First-principles data

| crystal | system | theory | remark | result |
|---|---|---|---|---|
| gaseous NEt2⁻ | singlet, anion of: diethylaminyl radical | ωB97X-D3(BJ) | - | energy of zero-point vibrations 3.601 eV |
| gas-phase oxygen transfer Ru(C2H5)Cp(CO) + N2O → RuO(C2H5)Cp(CO) + N2 | - | ωB97M-V//ωB97X-D3(BJ) | this method missed its lab check on activation energies | Δ‡H at 298 K (singlet PES, referenced to separated reactants) 127.4 kJ mol⁻¹ |